First-principles data

formula, space group, theory, result
CsNdZnSe3, "Cmcm, #63", r2SCAN+rVV10, mean Cs Bader volume 38.1 Å³; mean Nd Bader volume 19.5 Å³; mean Zn Bader volume 14.7 Å³; mean Se Bader volume 38.2 Å³
RhZr3S6, R-3, r²SCAN, mean net atomic charge of Rh from Bader analysis 0.44 e; mean net atomic charge of Zr from Bader analysis 2.03 e; mean net atomic charge of S from Bader analysis -1.09 e
Sc2Hf2Zr, "R-3m, #166", r²SCAN, reflectivity at 450 nm 46 %; reflectivity at 550 nm 52 %; reflectivity at 633 nm 55 %; reflectivity at 650 nm 56 %
RhPt3, I4/mmm, r²SCAN, unscreened plasma energy of the conduction electrons 7.53 eV; unscreened plasma energy (minimum over polarisation directions) 7.11 eV; quasi-static Q_LSPR (−ε1/ε2) at 633 nm 0.90; percentage of solar radiation absorbed by an opaque slab 20 %; fraction of daylight transmitted by a 10-nm-thick film 14 %; hyperbolic spectral bandwidth Δ(ħω) 0.00 eV
MnNi3, Cmmm, r²SCAN, absorption cross section per unit volume of a small sphere in water from 400 to 700 nm 16 μm²/μm³; absorption cross section per unit volume of a small sphere in water from 700 to 1350 nm 5.0 μm²/μm³
SrMoCoP2, "I-4m2, #119", r²SCAN, formation energy from the elements -0.8 eV per atom
Y2PtAu3Al4, "P-4m2, #115", r²SCAN, n(Y 4d) per atom summed over filled states 2.0; centroid of the occupied Y 4d PDOS (EF = 0) -2.36 eV; n(Pt 5d) per atom summed over filled states 9.1; centroid of the occupied Pt 5d PDOS (EF = 0) -3.67 eV; n(Au 5d) per atom summed over filled states 9.5; centroid of the occupied Au 5d PDOS (EF = 0) -5.78 eV
AgAu2Zn, "Cmmm, #65", r²SCAN, Fermi-level density of states 0.26 per eV per atom
PdF2, P21/c, r2SCAN with spin–orbit coupling, valence-band spin splitting 0.00 meV; valence-band spin-splitting coefficient α 0.00 eV Å; conduction-electron spin splitting 0.00 meV; conduction band spin splitting parameter αc 0.00 eV Å
YSc2AuN, "P4/mmm, #123", r²SCAN, net μ_spin (SOC) 0.77 μB per formula unit
Zr4Co7Ga6, "Im-3m, #229", r²SCAN, elastic tensor component C11 211 GPa; elastic tensor component C12 102 GPa; elastic tensor component C44 93.1 GPa
Ba4CuInS6, "P21/c, #14", r2SCAN+rVV10, formation energy from the elements -1.9 eV per atom
ScB12C2, "Imma, #74", r²SCAN, elastic tensor component C11 564 GPa; elastic tensor component C12 54.2 GPa; elastic tensor component C13 88.6 GPa; elastic tensor component C22 593 GPa; elastic tensor component C23 48.7 GPa; elastic tensor component C33 670 GPa
PdPt6Ag, Amm2, r²SCAN, "ħω_p 4.96 eV; rms band velocity at the Fermi level 3.16 ×10⁵ m/s; ρ0λ product 7.14 ×10⁻¹⁶ Ω m²; ħω_p,min 4.53 eV; maximum plasma energy ħω_p 5.17 eV; resistivity–mean free path product along the best axis 6.70 ×10⁻¹⁶ Ω m²"
MgZnNiTi3O9, P3, r2SCAN+U, mean net atomic charge of Mg from Bader analysis 1.77 e; mean net atomic charge of Zn from Bader analysis 1.40 e; mean net atomic charge of Ni from Bader analysis 1.36 e; mean net atomic charge of Ti from Bader analysis 2.35 e; mean net atomic charge of O from Bader analysis -1.29 e
CsAgPu2S4, "Cmcm, #63", r2SCAN+rVV10 shifted to the HSE06 gap, RI at 589 nm (along a) 3.19; refractive index n along [010] at λ = 589 nm 2.46; refractive index for 589 nm light polarised parallel to the c-axis 2.56
CsLuZnTeSe2, Cmcm, r2SCAN+rVV10, n(Cs 5p) per atom summed over filled states 6.0; centroid of the occupied Cs 5p PDOS (E_VBM = 0) -8.52 eV; n(Lu 5d) per atom summed over filled states 1.9; n(Lu 4f) per atom summed over filled states 14; centroid of the occupied Lu 4f PDOS (E_VBM = 0) -4.72 eV; n(Zn 3d) per atom summed over filled states 10
FeTeS, "Pmn21, #31", r²SCAN, computed VBM–CBM gap 0.7 eV
HfZr12Zn3, "P4/mmm, #123", r²SCAN, computed VBM–CBM gap 0.0 eV
Na2YScS4, "P2/m, #10", r²SCAN, energy above the hull (EAH) 13 meV per atom; cohesive energy per atom 4.83 eV per atom; density 2.99 g/cm³
Ag2AuSnTe4, "I-42m, #121", r2SCAN+rVV10, mean imaginary part of the interband dielectric function from 800 to 2500 nm 8.7
Y3Au3Al8, "C2/m, #12", r²SCAN, shear modulus G 49.2 GPa; Young's modulus 127 GPa; lateral contraction ratio ν 0.29; density 6.70 g/cm³; B 98.0 GPa; elastic anisotropy (universal index) 0.66
Fr2NaAsBr6, Fm-3m, r2SCAN+rVV10 shifted to the HSE06 gap, lowest photon energy with direct absorption coefficient α_dir ≥ 10 μm⁻¹ 3.55 eV; 589 nm absorption coefficient due to k-conserving transitions 0.00 per μm; ideal solar conversion efficiency of a 0.5 micron thick PV cell without phonon-assisted absorption 1.4 %
La3Mg7Ag2, R-3m, r²SCAN, "ħω_p 3.25 eV; rms band velocity at the Fermi level 3.63 ×10⁵ m/s; ρ0λ product 17.9 ×10⁻¹⁶ Ω m²; ħω_p,min 3.13 eV; maximum plasma energy ħω_p 3.47 eV; resistivity–mean free path product along the best axis 16.7 ×10⁻¹⁶ Ω m²"